Q: What does DFT-PBE give for Li2Au (R3m)?
A: The computed band gap Eg is 0.00 eV.

Task: estimate the r2SCAN+rVV10 result for HfO2 (hafnium oxide) (No. 60).
Answer: computed band gap Eg 5.32 eV
Experimentally, HfO2 (phase not stated) has a band gap of 5.6 eV.

Q: What does DFT-r2SCAN give for ordered Ge0.375Si0.625 (No. 38) (+1.5% biaxial strain in the (001) plane)?
A: The lowest Γ-point phonon frequency excluding acoustic modes (imaginary reported as negative) is 88.47 cm-1.

Q: What does DFT-PBE give for ordered Hf0.5Ti0.5Si (No. 26) (+0.75% biaxial strain in the (001) plane)?
A: The density of states within about 0.2 eV of the Fermi energy is 0.281 states/eV per atom, the total energy per atom referenced to zero strain is 1.432 meV/atom and the average in-plane stress (tensile positive) is 1.994 GPa.

Q: What does EAM (force field) give for AgCuAl2 (P-3m1) (remark: without LO-TO splitting)?
A: The highest Γ-point phonon frequency is 250 cm-1.

Task: estimate the MACE-MPA-0 (machine-learned potential) result for HfSnS4 (Cmmm).
Answer: atomic volume 23.0 A^3/atom

Q: What does PBE+U give for LiCa2LaTi4O12 (No. 139) (remark: doubtful)?
A: The hole effective mass (harmonic mean over directions) is 2.012 mₑ.

Q: What does DFT (LDA) give for ordered Sn0.125Ge0.875Se0.625Te0.375 (No. 6)?
A: The hole effective mass (harmonic mean over directions) is 0.307 mₑ.

Task: estimate the PET-OMat-S (machine-learned potential) result for the Mn-Co-Ni compound MnCoNi6 (No. 25) (+4.5% uniaxial strain along [001]).
Answer: total energy per atom referenced to zero strain 15.02 meV/atom and stress along the uniaxial loading direction (positive for tension) 9.447 GPa

Q: What does DFT-PBEsol give for CaSnS2 (calcium tin sulfide) (No. 65)?
A: The computed band gap Eg is 0.00 eV.

Task: estimate the PET-OMAD-S (machine-learned potential) result for ordered AlP0.25As0.5Sb0.25 (No. 6) (remark: without LO-TO splitting).
Answer: highest Γ-point phonon frequency 411 cm-1

Q: What does DFT (LDA) give for normal spinel Mg2SnO4 (No. 227) (at 5 GPa)?
A: The atomic volume is 10.7 A^3/atom.

Q: What does PET-MAD-S 1.6 (machine-learned potential) give for GaPO4 (I-4)?
A: The C44 is 24.23 GPa, the νH is 0.192, the longitudinal wave velocity of the polycrystalline aggregate is 4.161 km/s, the transverse sound velocity vt of the polycrystalline aggregate is 2.570 km/s and the elastic Debye temperature θD is 343.6 K.

Q: What does DFT-r2SCAN give for Ca2ScNbO6 (calcium scandium niobium oxide) (No. 25)?
A: The computed band gap Eg is 2.84 eV.

Task: estimate the DFT-PBE result for the Rh-Cu compound RhCu3 (No. 67) (at 2 GPa).
Answer: computed band gap Eg 0.00 eV

Task: estimate the HSE06@PBE result for ordered BaZr0.5Hf0.5O3 (No. 123) (started as Pmmm).
Answer: computed minimum direct energy gap 5.335 eV

Q: What does DFT-PBEsol give for Sc3AuN (scandium gold nitride) (No. 221) (remark: doubtful: it includes the strain energy of another functional's geometry)?
A: The formation energy per atom is -1.32 eV per atom.

Task: estimate the DFT-PBEsol result for Sr2PbTiO6 (strontium lead titanium oxide) (No. 123).
Answer: C33 287.4 GPa, C44 69.07 GPa, νH 0.268, longitudinal wave velocity of the polycrystalline aggregate 6.332 km/s, transverse sound velocity vt of the polycrystalline aggregate 3.563 km/s and elastic Debye temperature θD 496.3 K

Task: estimate the DFT-PBE result for a 2D slab of PdTaNbSe6 (palladium tantalum niobium selenide) (+4.8% biaxial strain in its plane).
Answer: electron work function 5.22 eV

Task: estimate the MACE-MPA-0 (machine-learned potential) result for the Ir-Rh-Co compound IrRhCo8 (No. 156) (+1.5% biaxial strain in the (0001) plane).
Answer: total energy per atom referenced to zero strain 7.743 meV/atom and average in-plane stress (tensile positive) 6.699 GPa

Q: What does Stillinger-Weber (force field) give for ordered Cd0.5Hg0.5S0.5Te0.5 (No. 156) (-0.5% biaxial strain in the (0001) plane)?
A: The lowest Γ-point phonon frequency excluding acoustic modes (imaginary reported as negative) is 55.81 cm-1.

Q: What does PET-OMAD-S+D3(BJ) (machine-learned potential) give for ordered W0.5Mo0.5Se2 (No. 164) (+1.5% biaxial strain in the (0001) plane)?
A: The total energy per atom referenced to zero strain is 6.352 meV/atom and the average in-plane stress (tensile positive) is 3.529 GPa.

Q: What does revPBE give for EuPd2Ge2 (europium palladium germanide) (No. 129) (remark: doubtful)?
A: The density of states within about 0.2 eV of the Fermi energy is 0.525 states/eV per atom and the spin polarization ratio near the Fermi energy is 2.96 %.

Task: estimate the DFT-r2SCAN result for KAlRu2O6 (Imm2) (-0.5% biaxial strain in the (001) plane).
Answer: total energy per atom referenced to zero strain 0.564 meV/atom and average in-plane stress (tensile positive) -1.466 GPa